[CCSD(T)//ωB97X-D3(BJ)] gas-phase dissociation n-Si4H10 → SiH3SiHSiH2SiH3 + H, parent molecule: tetrasilane (remark: not checked against measurements): energy required to break the bond at T = 0 K = 3.65 eV
[r2SCAN-D4//ωB97X-D3(BJ)] gas-phase dissociation AuMe(CNMe) → Au(CNMe) + CH3, CNMe: methyl isocyanide (remark: not checked against measurements): energy required to break the bond at T = 0 K = 3.34 eV
[PBE0-D3(BJ)//ωB97X-D3(BJ)] reaction RuCl2(OH)(g) → RuCl(OH)(g) + Cl(g) (remark: not checked against measurements; a ground state's spin is unsure): energy required to break the bond at T = 0 K = 2.70 eV
[CCSD(T)//ωB97X-D3(BJ)] gas-phase dissociation GaCp → Ga + Cp (remark: not checked against measurements): energy required to break the bond at T = 0 K = 3.66 eV
[r2SCAN-D4//ωB97X-D3(BJ)] gas-phase dissociation SiH3(vinyl) → SiH2(vinyl) + H (remark: not checked against measurements): energy required to break the bond at T = 0 K = 3.60 eV
[CCSD(T)//ωB97X-D3(BJ)] reaction AsF2(g) → AsF(g) + F(g) (remark: not checked against measurements): energy required to break the bond at T = 0 K = 4.54 eV
[PBE0-D3(BJ)//ωB97X-D3(BJ)] gas-phase dissociation BCpCl2 → BCl2 + Cp (remark: not checked against measurements): energy required to break the bond at T = 0 K = 3.52 eV
[CCSD(T)//ωB97X-D3(BJ)] reaction AsOCl2(g) → AsOCl(g) + Cl(g) (remark: not checked against measurements): energy required to break the bond at T = 0 K = 1.14 eV
[r2SCAN-D4//ωB97X-D3(BJ)] the gas-phase dissociation AsHMe → AsMe + H (remark: not checked against measurements): energy required to break the bond at T = 0 K = 2.88 eV
[PBE0-D3(BJ)//ωB97X-D3(BJ)] dissociation of gaseous BCl(NH2)2 into BCl(NH2) and NH2 (remark: not checked against measurements): energy required to break the bond at T = 0 K = 5.36 eV
[ωB97M-V//ωB97X-D3(BJ)] NiBr → Ni + Br (gas phase) (remark: not checked against measurements; includes a large, rough spin-orbit shift): energy required to break the bond at T = 0 K = 3.45 eV
[CCSD(T)//ωB97X-D3(BJ)] reaction SnBr2I(g) → SnBrI(g) + Br(g) (remark: not checked against measurements): energy required to break the bond at T = 0 K = 1.46 eV